crystal; space group; system; theory; remark; N(E) within ~0.2 eV of EF [states/eV per atom]
AlNiRuMg; F-43m; (110) surface, 16.8 Å thick film; DFT-HSE06; doubtful; 0.363